Formula & Symmetry & Functional & Remark & Result \\
\hline
AsO8VY2 & I-4m2 & mBEEF & - & calculated energy gap 3.82 eV \\
Hg2MgS3 & Cc & hybrid DFT (HSE06) & without LO-TO splitting & maximum zone-center phonon frequency (no LO-TO splitting) 342 cm-1 \\